Y on Zr's site next to a vacancy of O in ZrSiO4 (I41/amd) (charge -1, atom: O with 1 Si at 1.61 Å, 1 Zr at 2.20 Å and 1 Y at 2.24 Å, 2.2 Å from the defect) was studied in PBEsol ΔSCF on r²SCAN geometries (remark: such values missed their lab check), where its O 1s binding energy shift with respect to the pristine bulk equals -0.56 eV.
Within LAK ΔSCF on r²SCAN geometries, an O atom (neighbours Ga at 1.83 Å (which has 4 O), Zn at 1.87 Å (3 O), Ga at 1.87 Å (5 O); 2.49 Å from the defect) at interstitial H (charge -1; as H on metal; nearest metals Ga at 1.6 Å, Zn at 1.9 Å, Ga at 3.0 Å, Ga at 3.3 Å and Ga at 3.6 Å) in a-GaZnO (Ga:Zn = 2:1) (remark: not checked against measurements; a learned potential made the glass; usually not the lowest form at this charge; includes a lasting rearrangement of the glass; without the cell's charged background, about 0.2 eV higher per unit of positive charge) is found to have a ΔEB(O 1s) with respect to the pristine-film O average of -0.39 eV.
An O atom (neighbours Zn at 1.91 Å (which has 4 O), Zn at 1.93 Å (4 O), In at 2.08 Å (4 O); 2.58 Å from the defect) at an O vacancy holding two H (charge 0; as two H on metals; the missing O was bonded to 3 In and 1 Zn; nearest metals In at 1.7 Å, Zn at 2.3 Å, In at 2.4 Å, In at 2.7 Å and In at 3.6 Å) in a-InZnO (In:Zn = 1:3) was studied in LAK ΔSCF on r²SCAN geometries (remark: not checked against measurements; a learned potential made the glass), where its ΔEB(O 1s) with respect to the pristine-film O average equals -1.00 eV.
An O atom (bonded to 1 Si at 1.60 Å and 1 Al at 1.68 Å with an angle of 121°; bonded to the added Al; 4.3 Å into the amorphous SiO2 from the interface) at a Si dangling bond (backed by three O) with Al in place of the Si (charge 0; 3.2 Å into the amorphous SiO2 from the interface) in a stack of SiO2 on Si(001) was studied in PBEsol ΔSCF on HSE06 geometries (remark: atoms' shifts narrowly missed their lab check; one small model of the interface), where its O 1s binding energy shift with respect to the same atom without the defect equals -0.43 eV, its initial-state part of the defect-induced O 1s BE shift (same atom, with vs. without the defect) equals -0.37 eV and its O 1s chemical shift due to final-state effects, relative to the same atom in the defect-free system equals -0.06 eV.
An O atom (bonded to 2 Hf at 2.12 to 2.23 Å and 2 Zr at 2.20 to 2.33 Å; 3.2 Å from the defect's centre; 4.0 Å into the orthorhombic Hf0.5Zr0.5O2 from the electrode's outer plane that the polarization points towards) at interstitial O (1.9 Å into the orthorhombic Hf0.5Zr0.5O2 from the electrode's outer plane that the polarization points towards) in a stack of metal–insulator–metal stack of o-Hf0.5Zr0.5O2 and two W(001) contacts, enriched in oxygen by 6.0 atoms per nm² was studied in r²SCAN ΔSCF (remark: atoms' shifts narrowly missed their lab check; one small model of the interface; the stack has a lower, rebuilt form; includes a wider rearrangement of the stack; the shift's zero is unsure by a few tenths of an eV), where its O 1s core-level binding energy shift, referenced to the mean line 3 to 5.5 Å from the metal in orthorhombic Hf0.5Zr0.5O2 without the defect equals -0.06 eV.
Within r²SCAN ΔSCF, an O atom (neighbours Ga at 1.80 Å (which has 4 O), Ga at 1.81 Å (4 O), Ga at 2.03 Å (6 O)) in amorphous multicomponent oxide with In, Ga and Zn cations in a mole ratio of 1:4:1 (melt-quench model no. 6, without defects) (remark: not checked against measurements; a learned potential made the glass) is found to have a ΔEB(O 1s) with respect to the pristine-film O average of -0.15 eV.
An O atom (neighbours Ga at 1.84 Å (which has 4 O), Ga at 1.89 Å (5 O), Ga at 1.97 Å (5 O); H at 2.25 Å; 2.24 Å from the defect) at interstitial H (charge -1; as H on metal; nearest metals Ga at 1.5 Å, Ga at 2.4 Å, Ga at 3.1 Å, Ga at 3.2 Å and Ga at 3.3 Å) in amorphous Ga2O3 was studied in LAK ΔSCF on r²SCAN geometries (remark: not checked against measurements; a learned potential made the glass; usually not the lowest form at this charge; without the cell's charged background, about 0.2 eV higher per unit of positive charge), where its ΔEB(O 1s) with respect to the pristine-film O average equals -0.63 eV.
Within r²SCAN ΔSCF on r²SCAN+rVV10 geometries, an O atom (in C11H10Co2O5; bonded to C; O-C 1.18 Å) of the adsorbed product of the step CCTBA → CO* + C11H10Co2O5* (CCTBA dissociates at its Co-C bond) on clean Co(0001) (adsorption density 1.19 nm⁻²) (remark: not checked against measurements; the product may have lower forms) is found to have a ΔEB(O 1s) + Φ(adsorbate-free surface), relative to gaseous Co2(CO)6(HC≡CtBu), O bonded to C of -3.26 eV, an initial-state part of the O 1s shift (relative to O bonded to C in gaseous CCTBA, after adding the adsorbate-free surface's work function) of -0.44 eV and a final-state (screening) part of the O 1s shift (relative to O bonded to C in gaseous CCTBA, after adding the adsorbate-free surface's work function) of -2.82 eV.
An O atom (of a hydroxyl; neighbours In at 2.17 Å (which has 5 O), In at 2.28 Å (6 O); H at 0.970 Å; 0.97 Å from the defect) at interstitial H (charge -1; as a hydroxyl; nearest metals In at 2.6 Å, Ga at 2.7 Å, In at 2.8 Å, Ga at 2.8 Å and In at 2.8 Å) in amorphous multicomponent oxide with In, Ga and Zn cations in a mole ratio of 2:2:1 was studied in r²SCAN ΔSCF (remark: a learned potential made the glass; metals trap two of the electrons, and in HSE06 such forms are almost never as stable as charge +1; includes a lasting rearrangement of the glass; without the cell's charged background, about 0.2 eV higher per unit of positive charge), where its ΔEB(O 1s) with respect to the pristine-film O average equals 0.80 eV.
Within HSE06 ΔSCF on r²SCAN geometries, an O atom (of a hydroxyl; neighbours In at 2.19 Å (which has 6 O), In at 2.23 Å (6 O), Ga at 2.24 Å (6 O); H at 0.981 Å; 0.98 Å from the defect) at interstitial H (charge -1; as a hydroxyl; nearest metals Ga at 2.6 Å, In at 2.7 Å, In at 2.7 Å, In at 2.8 Å and Ga at 3.0 Å) in amorphous In-Ga oxide (In:Ga = 2:1) (remark: a learned potential made the glass; it may ionize in a larger cell; metals trap two of the electrons, and in HSE06 such forms are almost never as stable as charge +1; without the cell's charged background, about 0.2 eV higher per unit of positive charge) is found to have a ΔEB(O 1s) with respect to the pristine-film O average of 1.61 eV.
An O atom (bonded to 1 Al at 1.81 Å and 2 Hf at 1.96 to 2.12 Å; bonded to the added Al; 2.0 Å into the monoclinic HfO2(001) from the electrode's outer plane) at Al on Ta's site (0.3 Å outside the electrode's outer plane) in a stack of monoclinic HfO2(001) between TaN(001) electrodes was studied in r²SCAN ΔSCF (remark: atoms' shifts narrowly missed their lab check; one small model of the interface; the stack has a lower, rebuilt form; includes a wider rearrangement of the stack), where its O 1s binding energy shift with respect to the same atom without the defect equals 0.94 eV.
An O atom (bonded to S and Zn of the surface; O-surface S 1.51 Å, O-surface Zn 1.96 Å; one of 2 alike) of reacted O3 (split into 3 × O (on S and Zn)) on bare zinc-blende ZnS(110) (adsorption density 0.82 nm⁻²) was studied in HSE06 ΔSCF on r²SCAN+rVV10 geometries (remark: not checked against measurements; other products may be lower), where its O 1s core-level shift with respect to O bound to another O in gaseous O3 equals -5.24 eV.
Ca on Al's site next to O on N's site in wurtzite AlN (P63mc) (charge 0, atom: O with 3 Al at 1.86 to 1.88 Å and 1 Ca at 2.21 Å, part of the defect) was studied in r²SCAN ΔSCF (remark: such values missed their lab check), where its O 1s XPS chemical shift vs. O on the N site (q = +1) equals -1.08 eV, its initial-state component of the O 1s XPS chemical shift, referenced to oxygen substituting for nitrogen in the +1 charge state equals -1.27 eV and its final-state contribution to the O 1s core-level shift relative to O on the N site in charge state +1 equals 0.19 eV.
An O atom (neighbours Ga at 1.82 Å (which has 4 O), Ga at 1.88 Å (5 O), In at 2.10 Å (6 O); 3.42 Å from the defect) at an O vacancy holding two H (charge 0; as two H on metals; the missing O was bonded to 3 In and 1 Ga; nearest metals In at 2.1 Å, Ga at 2.2 Å, In at 2.4 Å, In at 2.4 Å and Ga at 3.7 Å) in amorphous multicomponent oxide with In, Ga and Zn cations in a mole ratio of 3:2:1 was studied in LAK ΔSCF on r²SCAN geometries (remark: not checked against measurements; a learned potential made the glass), where its ΔEB(O 1s) with respect to the pristine-film O average equals -0.91 eV.
An O atom (of a hydroxyl; neighbours In at 2.23 Å (which has 4 O), In at 2.28 Å (6 O), In at 2.40 Å (6 O); H at 0.978 Å; 0.98 Å from the defect) at an O vacancy holding two H (charge +2; as one H on metal and a hydroxyl; the missing O was bonded to 2 In and 1 Ga; nearest metals Ga at 1.8 Å, In at 2.1 Å, In at 2.5 Å, Ga at 2.9 Å and Zn at 3.1 Å) in amorphous multicomponent oxide with In, Ga and Zn cations in a mole ratio of 2:3:1 was studied in r²SCAN ΔSCF (remark: a learned potential made the glass; without the cell's charged background, about 0.2 eV higher per unit of positive charge), where its ΔEB(O 1s) with respect to the pristine-film O average equals 1.41 eV.
Within r²SCAN ΔSCF, an O atom (of a hydroxyl; neighbours Zn at 2.05 Å (which has 4 O), In at 2.20 Å (6 O), In at 2.50 Å (6 O); H at 0.970 Å; 0.97 Å from the defect) at interstitial H (charge +1; as a hydroxyl; nearest metals Zn at 2.4 Å, In at 2.5 Å, Zn at 2.7 Å, In at 2.7 Å and Ga at 3.0 Å) in amorphous multicomponent oxide with In, Ga and Zn cations in a mole ratio of 2:1:3 (remark: a learned potential made the glass; includes a lasting rearrangement of the glass; without the cell's charged background, about 0.2 eV higher per unit of positive charge) is found to have a ΔEB(O 1s) with respect to the pristine-film O average of 1.49 eV.
Within PBEsol ΔSCF on r²SCAN geometries, an added O atom (bonded to 3 W at 2.07 to 2.19 Å and 2 Hf at 2.28 to 2.78 Å; 1.3 Å outside the electrode's outer plane) at interstitial O (1.3 Å outside the electrode's outer plane) in a stack of metal-insulator-metal stack (monoclinic HfO2(010), W(110) electrodes, O excess of 5.6 atoms/nm²) (remark: atoms' shifts narrowly missed their lab check; one small model of the interface; the shift's zero is unsure by a few tenths of an eV) is found to have an O 1s XPS chemical shift relative to the average binding energy 3–5.5 Å from the metal electrode in defect-free monoclinic HfO2(010) of 0.22 eV, an O 1s initial-state BE shift relative to the average for atoms between 3 and 5.5 Å from the metal in pristine monoclinic HfO2(010) of 1.00 eV and a core-hole screening contribution to the O 1s BE shift, referenced to the average over sites 3–5.5 Å from the metal in defect-free m-HfO2(010) of -0.78 eV.
Within HSE06 ΔSCF on r²SCAN geometries, an O atom (neighbours Zn at 2.04 Å (which has 4 O), Zn at 2.09 Å (4 O), In at 2.11 Å (5 O), In at 2.15 Å (6 O)) in a-InZnO (In:Zn = 1:2) (melt-quench model no. 3, without defects) (remark: not checked against measurements; a learned potential made the glass) is found to have a ΔEB(O 1s) with respect to the pristine-film O average of 0.10 eV.
A lithium-on-beryllium substitution in wurtzite beryllium monoxide (P63mc, no. 186) (charge -1, atom: O with 3 Be at 1.58 Å and 1 Li at 1.81 Å, 1.8 Å from the defect) was studied in HSE06 ΔSCF on r²SCAN geometries (remark: such values missed their lab check), where its O 1s binding energy shift with respect to the pristine bulk equals -1.50 eV.
Within HSE06 ΔSCF on r²SCAN+rVV10 geometries, an O atom (bonded to H and C, and to La of the surface; donating an H bond to O) of intact adsorbed hexafluoroacetylacetone (enol) on La2O3(0001) (hexagonal phase, clean surface) (adsorption density 0.83 nm⁻²) (remark: its lab check passed, but had no case like this; the substrate's O line converged slowly; a little less sure, as it converged slowly) is found to have an O 1s binding energy shift relative to the substrate peak of 4.30 eV.
An O atom (bonded to C, and to Ir of the surface) of intact adsorbed EtCOOH on p(2×2)-O/Ir(111) (0.25 ML, fcc hollow) (adsorption density 0.98 nm⁻²) was studied in PBEsol ΔSCF on r²SCAN+rVV10 geometries (remark: not checked against measurements; at best metastable, as a reacted form is lower), where its core-level O 1s binding-energy shift (relative to O bonded to C in gaseous EtCOOH, after adding the adsorbate-free surface's work function) equals -0.30 eV.
A carbon-on-oxygen substitution complexed with a scandium-on-hafnium substitution in ordered Hf0.5Zr0.5O2 (Pc, no. 7) (polar orthorhombic phase, Hf and Zr in alternate (001) planes, charge -1, on the O site with 2 Hf at 2.04 to 2.13 Å and 1 Zr at 2.17 Å, atom: O with 1 C at 1.53 Å, 1 Sc at 2.07 Å, 1 Zr at 2.11 Å and 1 Hf at 2.77 Å, 1.5 Å from the defect) was studied in HSE06 ΔSCF on r²SCAN geometries (remark: such values missed their lab check), where its O 1s binding energy shift with respect to the corresponding site in the pristine bulk equals 0.92 eV and its O 1s XPS chemical shift vs. the mean of all oxygen sites in the defect-free crystal equals 0.68 eV.
Within HSE06 ΔSCF on r²SCAN geometries, an O atom (neighbours Ga at 1.89 Å (which has 4 O), Zn at 1.93 Å (4 O), In at 2.07 Å (6 O)) in amorphous multicomponent oxide with In, Ga and Zn cations in a mole ratio of 1:3:6 (melt-quench model no. 5, without defects) (remark: not checked against measurements; a learned potential made the glass) is found to have a ΔEB(O 1s) with respect to the pristine-film O average of 0.13 eV.
Within PBEsol ΔSCF on r²SCAN+rVV10 geometries, an O atom (in C4H13HfN2O; bonded to H and Hf; accepting 2 H bonds from O) of the adsorbed product of the step O-Hf(NMe2)3* + H2O → O-Hf(NMe2)2(OH)* + HNMe2 (earlier: Hf(NMe2)4 binds at O-H and loses NMe2 as HNMe2) on a-HfO2 with OH coverage of 6.7 nm⁻² (adsorption density 0.84 nm⁻²) (remark: not checked against measurements; one small patch, and a learned potential made the glass; the product may have lower forms) is found to have an O 1s XPS peak shift in binding energy, referenced to O with 2 bonded H neighbours in H2O vapour of -3.81 eV.
An O atom (bonded to H and C, and to Si of the surface) of intact adsorbed MeOH on bare Si(111), with adatoms and rest atoms (2×2) (coverage 0.65 per nm²) was studied in r²SCAN ΔSCF on r²SCAN+rVV10 geometries (remark: not checked against measurements; the real surface's full reconstruction is left out; less sure, as electrons probably drifted into a level that the hole pulls down), where its O 1s core-level shift (CLS) with respect to O bonded to H and C in gas-phase MeOH equals 0.81 eV and its final-state (screening) part of the O 1s shift (relative to O bonded to H and C in gaseous MeOH) equals -3.02 eV.
An O atom (bonded to 4 Ga at 1.97 to 2.19 Å; 0.2 Å from the defect's centre; 1.4 Å into the GaN from the interface at the Ga face (0001) of GaN) at an N vacancy (charge 0; spin moment 1 μB; 1.3 Å into the GaN from the interface at the Ga face (0001) of GaN) in a stack of SiO2/GaN (polar faces) was studied in HSE06 ΔSCF (remark: atoms' shifts narrowly missed their lab check; one small model of the interface; the mean of any spin-split line; atoms move off their sites), where its O 1s binding energy shift with respect to the same atom without the defect equals 1.28 eV.
An O atom (bonded to 4 Hf at 2.08 to 2.22 Å; 2.6 Å from the defect's centre; 2.4 Å into the monoclinic HfO2 from the interface) at an O vacancy (charge -2; 3.4 Å into the monoclinic HfO2 from the interface) in a stack of amorphous SiO2 with a monoclinic HfO2(001) overlayer was studied in HSE06 ΔSCF (remark: atoms' shifts narrowly missed their lab check; one small model of the interface), where its O 1s binding energy shift with respect to the same atom without the defect equals -0.57 eV.
An O atom (neighbours Zn at 2.00 Å (which has 5 O), Zn at 2.02 Å (5 O), Zn at 2.06 Å (4 O), Zn at 2.17 Å (5 O), In at 2.17 Å (6 O)) in a-InZnO (In:Zn = 1:5) (melt-quench model no. 3, without defects) was studied in r²SCAN ΔSCF (remark: not checked against measurements; a learned potential made the glass), where its ΔEB(O 1s) with respect to the pristine-film O average equals -0.64 eV.
An O atom (neighbours Ga at 1.88 Å (which has 4 O), In at 2.05 Å (4 O), In at 2.13 Å (5 O)) in amorphous In-Ga oxide (In:Ga = 1:1) (defect-free, quenched sample 7) was studied in HSE06 ΔSCF on r²SCAN geometries (remark: not checked against measurements; a learned potential made the glass), where its ΔEB(O 1s) with respect to the pristine-film O average equals 0.55 eV.
An O atom (neighbours In at 2.08 Å (which has 5 O), In at 2.18 Å (5 O), In at 2.27 Å (4 O), In at 2.35 Å (5 O); 2.91 Å from the defect) at an O vacancy holding two H (charge 0; as two H on metals; the missing O was bonded to 2 In and 1 Ga; nearest metals In at 1.8 Å, In at 2.1 Å, Ga at 2.9 Å, In at 3.2 Å and In at 3.5 Å) in amorphous In-Ga-Zn oxide (In:Ga:Zn = 10:1:1) was studied in r²SCAN ΔSCF (remark: not checked against measurements; a learned potential made the glass), where its ΔEB(O 1s) with respect to the pristine-film O average equals 0.02 eV.
Within HSE06 ΔSCF, an O atom (bonded to 1 Zn at 1.97 Å and 3 Hf at 2.00 to 2.58 Å; 3.6 Å from the defect's centre; 1.6 Å into the amorphous HfO2 from the interface) at an O vacancy (charge +2; 1.1 Å into the amorphous HfO2 from the interface) in a stack of amorphous HfO2 on amorphous InGa3Zn2O8 (remark: atoms' shifts narrowly missed their lab check; one small model of the interface; includes a wider rearrangement of the stack) is found to have an oxygen 1s binding energy minus its average over the interior of the amorphous HfO2 lacking the defect of 0.63 eV.
An O atom (neighbours Zn at 2.01 Å (which has 5 O), In at 2.20 Å (6 O), In at 2.21 Å (6 O), In at 2.22 Å (4 O); 2.66 Å from the defect) at an O vacancy holding two H (charge 0; as two H on metals; the missing O was bonded to 3 In and 1 Zn; nearest metals In at 2.0 Å, Zn at 2.1 Å, In at 2.2 Å, In at 2.3 Å and Zn at 3.6 Å) in amorphous multicomponent oxide with In, Ga and Zn cations in a mole ratio of 2:1:2 was studied in LAK ΔSCF on r²SCAN geometries (remark: not checked against measurements; a learned potential made the glass), where its ΔEB(O 1s) with respect to the pristine-film O average equals -0.41 eV.